Simulation summary

Formula & Space group & System & Theory & Result & lab value \\
\hline
Cd$_{5}$S$_{2}$SeTe$_{2}$ & Cm, monoclinic & - & HSE06 & lattice parameter a 14.56 angstrom; length of lattice vector b 4.393 angstrom; c-axis length 10.76 angstrom; mass density 5.341 g/cm^3; mean nearest-neighbour distance 2.623 angstrom; lattice parameter β (conventional cell) 119.8 deg & - \\
CsCl-type PdAl & - & +0.5% uniaxial strain along [111] & r²SCAN & lattice parameter a 3.054 angstrom; mass density 7.777 g/cm^3; mean nearest-neighbour distance 2.641 angstrom; shortest bond length from Al to its first coordination sphere 2.641 angstrom; longest Al–X distance (X = first-shell neighbor) 2.656 angstrom; average transverse strain -0.132 % & unstrained PdAl (CsCl type, Pm-3m): a = 3.036 Å (high-temperature form); unstrained PdAl (cubic, Pm-3m): density 7.812 g/cm³ (phase stable above 1128 K, X-ray) \\
Al$_{3}$AuO$_{6}$ & P$\bar{1}$, triclinic & - & HSE06 & lattice parameter a 2.973 angstrom; length of lattice vector b 5.041 angstrom; c-axis length 6.898 angstrom; mass density 6.204 g/cm^3; mean nearest-neighbour distance 1.829 angstrom; shortest bond length from Au to its first coordination sphere 1.960 angstrom & - \\
Cd$_{3}$Hg$_{2}$SeTe$_{4}$ & R3m, rhombohedral & - & HSE06 & lattice parameter a 4.587 angstrom; c-axis length 56.09 angstrom; mass density 6.471 g/cm^3; mean nearest-neighbour distance 2.789 angstrom & - \\
PdO$_{2}$F$_{5}$ & P1, triclinic & at 0.5 GPa & r2SCAN+D3(BJ) & lattice parameter a 3.973 angstrom; length of lattice vector b 4.738 angstrom; c-axis length 6.160 angstrom; mass density 4.017 g/cm^3; mean nearest-neighbour distance 1.730 angstrom; (V − V$_{0}$)/V$_{0}$ -1.437 % & - \\
Sr2PtAl & R3m & -1.2% biaxial strain in the (0001) plane & r²SCAN & lattice parameter a 4.283 angstrom; c-axis length 25.35 angstrom; mass density 4.914 g/cm^3; mean nearest-neighbour distance 2.898 angstrom; shortest bond length from Al to its first coordination sphere 2.473 angstrom; longest Al–X distance (X = first-shell neighbor) 2.473 angstrom & - \\
In$_{3}$GaSb$_{4}$ & I$\bar{4}$2m, tetragonal & +2% uniaxial strain along [110] & r²SCAN & lattice parameter a 6.519 angstrom; c-axis length 25.51 angstrom; mass density 5.524 g/cm^3; mean nearest-neighbour distance 2.744 angstrom; shortest bond length from Sb to its first coordination sphere 2.682 angstrom; longest Sb–X distance (X = first-shell neighbor) 2.862 angstrom & - \\
Ti$_{5}$Al & P$\bar{6}$2m, hexagonal & - & r²SCAN & lattice parameter a 5.026 angstrom; c-axis length 4.632 angstrom; mass density 4.363 g/cm^3; mean nearest-neighbour distance 2.824 angstrom & - \\
SrMgZnF6 & P312 & - & HSE06 & lattice parameter a 5.306 angstrom; c-axis length 5.211 angstrom; mass density 3.808 g/cm^3; mean nearest-neighbour distance 2.047 angstrom; shortest bond length from Mg to its first coordination sphere 1.990 angstrom; longest Mg–X distance (X = first-shell neighbor) 1.990 angstrom & - \\
Rb2Cu2HfTe4 & C2/m & - & r²SCAN & lattice parameter a 15.71 angstrom; length of lattice vector b 4.216 angstrom; c-axis length 8.586 angstrom; mass density 6.100 g/cm^3; mean nearest-neighbour distance 2.890 angstrom; lattice parameter β (conventional cell) 109.1 deg & - \\
SrAgIn & P$\bar{6}$2m, hexagonal & - & r²SCAN & lattice parameter a 7.955 angstrom; c-axis length 4.463 angstrom; mass density 6.321 g/cm^3; mean nearest-neighbour distance 3.085 angstrom & - \\
SnSi4 & Imm2 & - & r²SCAN & lattice parameter a 3.997 angstrom; length of lattice vector b 20.07 angstrom; c-axis length 5.651 angstrom; mass density 3.386 g/cm^3; mean nearest-neighbour distance 2.393 angstrom & - \\
HfRu$_{3}$C & Pm$\bar{3}$m, cubic & - & r²SCAN & lattice parameter a 4.059 angstrom; mass density 12.26 g/cm^3; mean nearest-neighbour distance 2.198 angstrom; shortest bond length from Hf to its first coordination sphere 2.870 angstrom; longest Hf–X distance (X = first-shell neighbor) 2.870 angstrom & - \\
CrIr$_{7}$ & Fm$\bar{3}$m, cubic & -1.5% biaxial strain in the (111) plane & PBEsol & lattice parameter a 7.561 angstrom; mass density 21.48 g/cm^3; mean nearest-neighbour distance 2.653 angstrom; shortest bond length from Cr to its first coordination sphere 2.653 angstrom; longest Cr–X distance (X = first-shell neighbor) 2.693 angstrom; out-of-plane strain normal to (111) 0.694 % & - \\
Fe$_{4}$Co$_{4}$SiGe$_{3}$ & Pm, monoclinic & - & PBEsol & lattice parameter a 4.907 angstrom; length of lattice vector b 3.816 angstrom; c-axis length 7.188 angstrom; mass density 8.701 g/cm^3; mean nearest-neighbour distance 2.365 angstrom & - \\
C$_{12}$H$_{10}$Cl$_{2}$CdN$_{2}$O$_{4}$ & P$\bar{1}$, triclinic & - & HSE06+D3 & lattice parameter a 3.758 angstrom; length of lattice vector b 6.553 angstrom; c-axis length 14.23 angstrom; mass density 2.074 g/cm^3; mean nearest-neighbour distance 1.269 angstrom & - \\